## Fr3NaMn2Cl8 [P-3m1, no. 164]
r²SCAN+U+rVV10 results
electron mass (in the ab plane): 0.46 m_e
electron mass (along c): 0.50 m_e

## inverse spinel dicobalt titanate [Imma, no. 74]
r²SCAN+U results
elastic constant (C44): 78.6 GPa
elastic constant (C55): 73.7 GPa
elastic constant (C66): 39.2 GPa